HISS predicts that tetragonal Al4GaN2P3 in I-4m2, #119 has a me* of 0.21 mₑ.
BLYP predicts that orthorhombic Ag2MgSiS4 in Fmm2, #42 has a me* of 0.24 mₑ.